First-principles data

[r2SCAN meta-GGA] InGaZnO4 in the amorphous phase, O atom (bonded to 3 In and 1 Zn at 1.91 to 2.29 Å), non-defective cell, melt-quench realization 6 (remark: such values missed their lab check; a learned potential made the glass): quadrupole coupling C_Q of ¹⁷O = -1.97 MHz, field-gradient asymmetry η = 0.28